crystal, symmetry, case, method, result
ordered TaW₀.₅Mo₀.₅Se₄, P3m1, under biaxial strain of -1.5% in the (0001) plane, PBE+D3(BJ), perpendicular strain ε⊥ along the (0001) normal 0.481 %
GaB₃P₄, P-43m, "chemically ordered, P-42m", PET-OMat-S (machine-learned potential), volume 13.8 Å3/atom
Li₆GeWS₈, P-42m, -, PBE, elastic tensor component C44 1.63 GPa
HfSnTe₂Se₂, C2, -, PET-MAD-S 1.6+D3(BJ) (machine-learned potential), formation energy from the elements -0.53 eV atom⁻¹